First-principles data

Calculations on a random atom in amorphous indium gallium zinc oxide with an atomic ratio of In:Ga:Zn = 3:1:1 (pristine) with r2SCAN ΔSCF (remark: not checked against measurements; a learned potential made the glass) yield a core-level Ga 2p binding-energy shift (relative to its element's mean in the defect-free film, mean over 16 sites) of -0.03 eV, a core-level Ga 2p binding-energy shift (relative to its element's mean in the defect-free film, lowest of 16 sites) of -0.36 eV, a core-level Ga 2p binding-energy shift (relative to its element's mean in the defect-free film, highest of 16 sites) of 0.49 eV, a scatter (1σ) of the core-level Ga 2p binding-energy shift (over 16 sites) of 0.23 eV, a core-level Ga 2p binding-energy shift (relative to its element's mean in the defect-free film, mean over the 10 sites where it's bonded to 4 O) of 0.01 eV and a core-level Ga 2p binding-energy shift (relative to its element's mean in the defect-free film, mean over the 6 sites where it's bonded to 5 O) of -0.08 eV. Calculations on a Ga atom (bonded to 3 N at 2.01 to 2.03 Å; 0.0 Å from the defect's centre; 0.5 Å into the Al0.25Ga0.75N from the interface at the metal face (0001) of Al0.25Ga0.75N) at a Ga dangling bond (backed by three N) (charge 0; spin moment 1 μB; 0.5 Å into the Al0.25Ga0.75N from the interface at the metal face (0001) of Al0.25Ga0.75N) in a stack of SiO2 on the polar faces of Al0.25Ga0.75N with r2SCAN ΔSCF on HSE06 geometries (remark: atoms' shifts narrowly missed their lab check; one small model of the interface; the mean of any spin-split line) yield a core-level Ga 2p binding-energy shift (relative to the mean line inside the Al0.25Ga0.75N without the defect) of -0.24 eV. With LAK ΔSCF on r2SCAN geometries, we obtain for a Ga atom (with a share of the trapped electrons; neighbours O at 1.84, 1.88 and 2.14 Å; nearest metal Ga at 2.56 Å; 1.49 Å from the defect) at an O vacancy holding one H (charge -1; as H on metal; the missing O was bonded to 3 Ga; nearest metals Ga at 1.5 Å, Ga at 1.9 Å, Ga at 2.0 Å, Zn at 2.5 Å and Zn at 3.4 Å) in amorphous gallium-zinc oxide (1:2 Ga:Zn) (remark: not checked against measurements; a learned potential made the glass; it may ionize in a larger cell; metals trap two of the electrons, and in HSE06 such forms are almost never as stable as charge +1; without the cell's charged background, about 0.2 eV higher per unit of positive charge) a core-level Ga 2p binding-energy shift (relative to its element's mean in the defect-free film) of -1.08 eV. With r2SCAN ΔSCF on HSE06 geometries, we obtain for a Ga atom (bonded to 3 N at 1.90 to 1.91 Å and 1 S at 2.25 Å; bonded to the added S; 1.5 Å into the GaN from the interface at the N face (000-1) of GaN) at an N dangling bond (backed by three Ga) with S in place of the N (charge 0; 0.4 Å into the GaN from the interface at the N face (000-1) of GaN) in a stack of GaN with SiO₂ films on its polar faces (remark: atoms' shifts narrowly missed their lab check; one small model of the interface) a core-level Ga 2p binding-energy shift (relative to the mean line inside the GaN without the defect) of 0.06 eV. Calculations on a Ga atom (neighbours O at 1.93, 1.94, 1.98 and 1.99 Å; H at 1.58 Å; nearest metal Ga at 2.85 Å; 1.58 Å from the defect) at interstitial H (charge -1; as H on metal; nearest metals Ga at 1.6 Å, Ga at 2.1 Å, In at 2.9 Å, Ga at 3.0 Å and Ga at 3.0 Å) in amorphous indium-gallium oxide (1:5 In:Ga) with r2SCAN ΔSCF (remark: not checked against measurements; a learned potential made the glass; usually not the lowest form at this charge; without the cell's charged background, about 0.2 eV higher per unit of positive charge) yield a core-level Ga 2p binding-energy shift (relative to its element's mean in the defect-free film) of -0.60 eV. With PBEsol ΔSCF on HSE06 geometries, we obtain for a Ga atom (bonded to 1 O at 1.88 Å, 2 N at 1.91 Å and 1 F at 1.92 Å; bonded to the added F; 0.8 Å into the Al0.25Ga0.75N from the interface at the Ga face (0001) of Al0.25Ga0.75N) at an N vacancy with added F (charge 0; 0.6 Å into the Al0.25Ga0.75N from the interface at the Ga face (0001) of Al0.25Ga0.75N) in a stack of (0001) Al₀.₂₅Ga₀.₇₅N capped with Al₂O₃ (remark: atoms' shifts narrowly missed their lab check; one small model of the interface; the glass has partly ordered) a core-level Ga 2p binding-energy shift (relative to the mean line inside the Al0.25Ga0.75N without the defect) of 1.00 eV, an initial-state part of the Ga 2p shift (relative to the mean line inside the Al0.25Ga0.75N without the defect) of 0.71 eV and a final-state (screening) part of the Ga 2p shift (relative to the mean line inside the Al0.25Ga0.75N without the defect) of 0.29 eV. With PBEsol ΔSCF on HSE06 geometries, we obtain for a Ga atom (bonded to 3 O at 1.89 to 1.92 Å and 1 In at 2.71 Å; 1.8 Å from the defect's centre; 1.2 Å into the amorphous In3GaZn2O8 from the interface) at an O vacancy (charge 0; 1.1 Å into the amorphous In3GaZn2O8 from the interface) in a stack of amorphous Al2O3 on amorphous In3GaZn2O8 (remark: atoms' shifts narrowly missed their lab check; one small model of the interface; includes a wider rearrangement of the stack; atoms move off their sites) a core-level Ga 2p binding-energy shift (relative to the mean line inside the amorphous In3GaZn2O8 without the defect) of -0.18 eV, an initial-state part of the Ga 2p shift (relative to the mean line inside the amorphous In3GaZn2O8 without the defect) of 0.38 eV and a final-state (screening) part of the Ga 2p shift (relative to the mean line inside the amorphous In3GaZn2O8 without the defect) of -0.56 eV. Calculations on a Ga atom (neighbours O at 1.85, 1.88 and 1.89 Å; H at 1.56 Å; nearest metal Ga at 2.92 Å; 1.56 Å from the defect) at interstitial H (charge -1; as H on metal; nearest metals Ga at 1.6 Å, Ga at 2.6 Å, Ga at 2.7 Å, Ga at 2.8 Å and Zn at 2.9 Å) in amorphous Ga-Zn oxide (Ga:Zn = 5:1) with LAK ΔSCF on r2SCAN geometries (remark: not checked against measurements; a learned potential made the glass; usually not the lowest form at this charge; without the cell's charged background, about 0.2 eV higher per unit of positive charge) yield a core-level Ga 2p binding-energy shift (relative to its element's mean in the defect-free film) of 0.16 eV. With LAK ΔSCF on r2SCAN geometries, we obtain for a Ga atom (neighbours O at 1.83, 1.85 and 1.95 Å; H at 1.52 Å; nearest metal Ga at 2.72 Å; 1.52 Å from the defect) at an O vacancy holding one H (charge -1; as H on metal; the missing O was bonded to 3 Ga; nearest metals Ga at 1.6 Å, Ga at 1.7 Å, Ga at 2.2 Å, Zn at 3.3 Å and Ga at 3.5 Å) in amorphous gallium-zinc oxide (2:1 Ga:Zn) (remark: not checked against measurements; a learned potential made the glass; metals trap two of the electrons; without the cell's charged background, about 0.2 eV higher per unit of positive charge) a core-level Ga 2p binding-energy shift (relative to its element's mean in the defect-free film) of -0.52 eV. Calculations on a Ga atom (with a share of the trapped electrons; neighbours O at 1.91, 1.92 and 1.95 Å; nearest metal In at 2.67 Å; 1.71 Å from the defect) at an O vacancy with one H 3.5 Å away (charge -1; as H on metal; the missing O was bonded to 1 In and 2 Ga; the metals nearest to the vacant site are In at 1.5 Å, Ga at 1.7 Å, In at 2.6 Å, Ga at 2.9 Å and Ga at 3.2 Å) in amorphous In-Ga-Zn oxide (In:Ga:Zn = 1:2:1) with LAK ΔSCF on r2SCAN geometries (remark: not checked against measurements; a learned potential made the glass; metals trap two of the electrons, and in HSE06 such forms are almost never as stable as charge +1; without the cell's charged background, about 0.2 eV higher per unit of positive charge) yield a core-level Ga 2p binding-energy shift (relative to its element's mean in the defect-free film) of -0.77 eV. Calculations on a Ga atom (bonded to 3 O at 1.86 to 1.98 Å and 1 Zn at 2.39 Å; 1.4 Å from the defect's centre; 0.6 Å into the amorphous InGa3Zn2O8 from the interface) at an O vacancy (charge 0; 0.2 Å into the amorphous InGa3Zn2O8 from the interface) in a stack of amorphous Al2O3 on amorphous InGa3Zn2O8 with r2SCAN ΔSCF on HSE06 geometries (remark: atoms' shifts narrowly missed their lab check; one small model of the interface) yield a core-level Ga 2p binding-energy shift (relative to the same atom without the defect) of -0.83 eV. Calculations on a defect pair of gallium incorporated on the aluminum sublattice and lanthanum incorporated on the aluminum sublattice in alpha-Al₂O₃ (charge -2, atom: Ga with 6 O at 2.06 to 2.51 Å, part of the defect) with r2SCAN ΔSCF (remark: such values missed their lab check, which had only other elements) yield a core-level Ga 2p binding-energy shift (relative to Ga on Al's site at charge 0) of -2.91 eV, an initial-state part of the Ga 2p shift (relative to Ga on Al's site at charge 0) of -2.48 eV and a final-state (screening) part of the Ga 2p shift (relative to Ga on Al's site at charge 0) of -0.43 eV. With HSE06 ΔSCF, we obtain for a Ga atom (bonded to 3 N at 1.88 Å and 1 H at 1.95 Å; bonded to the added H; 4.3 Å into the GaN from the interface at the Ga face (0001) of GaN) at interstitial H (charge +1; 2.4 Å into the GaN from the interface at the Ga face (0001) of GaN) in a stack of pseudomorphic Al0.25Ga0.75N on GaN(0001) (remark: atoms' shifts narrowly missed their lab check; one small model of the interface; the alloy is an ordered stand-in) a core-level Ga 2p binding-energy shift (relative to the mean line inside the GaN without the defect) of 1.18 eV. Calculations on a Ga atom (with a share of the trapped electrons; neighbours O at 1.84, 1.96 and 1.97 Å; nearest metal Zn at 2.44 Å; 1.64 Å from the defect) at an O vacancy holding one H (charge -1; as H on metal; the missing O was bonded to 2 Ga and 2 Zn; nearest metals Ga at 1.6 Å, Zn at 1.7 Å, Zn at 2.0 Å, Ga at 2.5 Å and Zn at 3.4 Å) in a-InGaZnO₄ obtained at a quenching rate of 3 K ps⁻¹ with HSE06 ΔSCF on r2SCAN geometries (remark: not checked against measurements; a learned potential made the glass; it may ionize in a larger cell; metals trap two of the electrons, and in HSE06 such forms are almost never as stable as charge +1; without the cell's charged background, about 0.2 eV higher per unit of positive charge) yield a core-level Ga 2p binding-energy shift (relative to its element's mean in the defect-free film) of -0.79 eV. With LAK ΔSCF on r2SCAN geometries, we obtain for a Ga atom (with a share of the trapped electrons; neighbours O at 1.91, 1.92 and 1.96 Å; nearest metal Zn at 2.49 Å; 1.54 Å from the defect) at an O vacancy with one H 2.9 Å away (charge -1; as H on metal; the missing O was bonded to 1 Ga and 2 Zn; the metals nearest to the vacant site are Ga at 1.5 Å, Zn at 1.7 Å, Zn at 1.8 Å, Zn at 2.7 Å and Ga at 3.3 Å) in amorphous indium gallium zinc oxide with an atomic ratio of In:Ga:Zn = 1:3:6 (remark: not checked against measurements; a learned potential made the glass; metals trap two of the electrons, and in HSE06 such forms are almost never as stable as charge +1; without the cell's charged background, about 0.2 eV higher per unit of positive charge) a core-level Ga 2p binding-energy shift (relative to its element's mean in the defect-free film) of -0.45 eV. With r2SCAN ΔSCF, we obtain for lead incorporated on the gallium sublattice in wurtzite GaN (P6₃mc) (charge +1, atom: Ga with 4 N at 1.93 to 1.96 Å, 3.3 Å from the defect) (remark: such values missed their lab check, which had only other elements) a core-level Ga 2p binding-energy shift (relative to the perfect crystal) of 0.43 eV, an initial-state part of the Ga 2p shift (relative to the perfect crystal) of 0.45 eV and a final-state (screening) part of the Ga 2p shift (relative to the perfect crystal) of -0.02 eV.